First-principles data

When Mg1 Te3 Zn2 [Cc] is calculated with DD-RSH-CAM with spin-orbit coupling, the calculated lowest direct band-to-band transition energy minus band gap in DD-RSH-CAM is 0.00 eV.
When Ba1 Ge4 O9 [P321] is calculated with DD-RSH-CAM with spin-orbit coupling, the calculated lowest direct band-to-band transition energy minus band gap in DD-RSH-CAM is 0.00 eV.
We ran DD-RSH-CAM with spin-orbit coupling on Al1 Ba1 Ga1 Se4 [P4/nbm] and found that its calculated lowest direct band-to-band transition energy minus band gap in DD-RSH-CAM is 0.32 eV.
When Mg1 O3 Si1 [Pbca] is calculated with DD-RSH-CAM, the calculated lowest direct band-to-band transition energy minus band gap in DD-RSH-CAM is 0.00 eV.
When orthorhombic Cu₂ZnSiS₄ is calculated with DD-RSH-CAM with spin-orbit coupling, the calculated lowest direct band-to-band transition energy minus band gap in DD-RSH-CAM is 0.00 eV.
When Cu2 Hg1 S4 Si1 [Pmn2₁] is calculated with DD-RSH-CAM with spin-orbit coupling, the calculated lowest direct band-to-band transition energy minus band gap in DD-RSH-CAM is 0.02 eV.
When Ag2 Ga1 In1 Te4 [I4̄] is calculated with DD-RSH-CAM with spin-orbit coupling, the calculated lowest direct band-to-band transition energy minus band gap in DD-RSH-CAM is 0.00 eV.
When Bi3 O6 Sc1 [R3̄] is calculated with DD-RSH-CAM with spin-orbit coupling, the calculated lowest direct band-to-band transition energy minus band gap in DD-RSH-CAM is 0.10 eV.
When F7 Sb2 [P2₁/m] is calculated with DD-RSH-CAM with spin-orbit coupling, the calculated lowest direct band-to-band transition energy minus band gap in DD-RSH-CAM is 0.03 eV.
We ran DD-RSH-CAM with spin-orbit coupling on BaCdO2 [Pnma] and found that its calculated lowest direct band-to-band transition energy minus band gap in DD-RSH-CAM is 0.12 eV.
When Cd1 Mg2 Se4 Zn1 [I4̄2m] is calculated with DD-RSH-CAM with spin-orbit coupling, the calculated lowest direct band-to-band transition energy minus band gap in DD-RSH-CAM is 0.00 eV.
When stannite Cu2ZnSiTe4 [I-42m] is calculated with DD-RSH-CAM with spin-orbit coupling, the calculated lowest direct band-to-band transition energy minus band gap in DD-RSH-CAM is 0.13 eV.
We ran DD-RSH-CAM with spin-orbit coupling on Ag1 K1 Te1 [P4/nmm] and found that its calculated lowest direct band-to-band transition energy minus band gap in DD-RSH-CAM is 0.00 eV.
When Ca4V2O9 [P-3c1] is calculated with DD-RSH-CAM, the calculated lowest direct band-to-band transition energy minus band gap in DD-RSH-CAM is 0.02 eV.
We ran DD-RSH-CAM with spin-orbit coupling on Cd1 Ge2 O5 [P1̄] and found that its calculated lowest direct band-to-band transition energy minus band gap in DD-RSH-CAM is 0.15 eV.
We ran DD-RSH-CAM with spin-orbit coupling on Ca2 S5 Sb2 [P2₁/c] and found that its calculated lowest direct band-to-band transition energy minus band gap in DD-RSH-CAM is 0.00 eV.